r2SCAN+rVV10 run on single Sc atom on freestanding 1H-WS2 monolayer with two adjacent S vacancies in the top S layer, at the saddle point for penetration through the sheet finished: height above the mid-plane of the sheet = 0.46 Å, Bader partial charge of scandium = 1.35 e, local magnetic moment on the Sc atom from Hirshfeld partitioning = 0.23 μB, total magnetic moment = 1 μB, shortest Sc–W interatomic distance = 2.47 Å, shortest Sc–S interatomic distance = 2.48 Å
r2SCAN+rVV10 run on one selenium atom on free-standing monolayer hexagonal BN with a 21.8° tilt boundary made of pentagons and heptagons, with N–N bonds, final site on arrival from the upper side of the relaxed defect, whose faces are inequivalent (remark: bonds of the sheet break open) finished: height above the sheet's mid-plane = 1.91 Å, AIM atomic charge q(Se) = 0.73 e, local magnetic moment of Se (PAW sphere) = 0.00 μB, distance from the guest Se to the nearest N atom in the sheet = 1.83 Å, maximum atomic displacement in the sheet = 2.83 Å, total spin magnetic moment = 0.00 μB
r2SCAN+rVV10 run on Cs adatom on a free-standing InSe monolayer containing a single top-layer Se vacancy, at the saddle point for penetration through the sheet finished: height above the mid-plane of the sheet = -2.90 Å, Bader partial charge of cesium = 0.76 e, local magnetic moment on the Cs atom from Hirshfeld partitioning = 0.04 μB, total magnetic moment = 1 μB, shortest Cs–Se interatomic distance = 3.16 Å, E_def(sheet) = 4.39 eV
r2SCAN+rVV10 run on one Y atom on a free-standing 1H-WS2 sheet with an O impurity on one S site of the upper surface, adsorption from the upper side, relaxed (remark: this method missed its lab check) finished: height above the mid-plane of the sheet = 2.61 Å